We ran r2SCAN+rVV10 on the reaction Al(CH3)2* → AlCH3* + CH3* (decomposition of an adsorbed fragment; the group's CH3 moves to a surface Ge atom that is three or more bonds from its site, and its Al atom bonds to a surface Ge atom that is two bonds from its site) at the two atoms of one dimer (Ge-Al(CH3)2 and Ge-CH3) on otherwise uncovered germanium (001) surface with 2×1 periodicity (2.56 nm² cell) (remark: a state with two lone dangling bonds may have a lower, spin-polarized form) and found that its C–Ge distance for the bond formed in the reaction, in the product is 1.97 angstrom and its Al–Ge distance for the bond formed in the reaction, in the product is 2.48 angstrom.